rev-vdW-DF2 gives Co₂BrCl₅ in No. 38 a ΔHf of -0.75 eV atom⁻¹.
GGA-PBE predicts that Nb₂C in No. 164 has a ΔHf of -0.55 eV atom⁻¹. Measurements on Nb2C (β) find a formation enthalpy of -195 kJ/mol (298.15 K).
r²SCAN gives Nb₃TaO₈ in No. 65 a ΔHf of -2.83 eV atom⁻¹.
PET-OMAD-S (machine-learned potential) predicts that Zn₄TeS₂Se in No. 6 has a ΔHf of -0.63 eV atom⁻¹.
r²SCAN gives ZrHfSiGeO₈ in No. 82 (remark: doubtful: it includes the strain energy of another functional's geometry) a ΔHf of -3.14 eV atom⁻¹.
DFT-LDA gives SiSn in No. 186 (remark: doubtful: it includes the strain energy of another functional's geometry) a ΔHf of 0.16 eV atom⁻¹.
GGA-PBE predicts that Si₃Ge₂C₃ in No. 35 has a ΔHf of 0.37 eV atom⁻¹.
DFT-LDA predicts that ReMoS₂Se₂ in No. 11 (remark: doubtful: it includes the strain energy of another functional's geometry) has a ΔHf of -0.63 eV atom⁻¹.
GGA-PBE predicts that HfOS in No. 198 (remark: doubtful: it includes the strain energy of another functional's geometry) has a ΔHf of -2.56 eV atom⁻¹.
PBE+D3 predicts that HgCdTe₂ in No. 156 has a ΔHf of -0.24 eV atom⁻¹.
PET-OMat-S (machine-learned potential) predicts that Ge3Si3N8 in Imm2 has a ΔHf of -0.47 eV atom⁻¹.
GGA-PBE predicts that SnPb₄MgS₆ in No. 10 has a ΔHf of -0.64 eV atom⁻¹.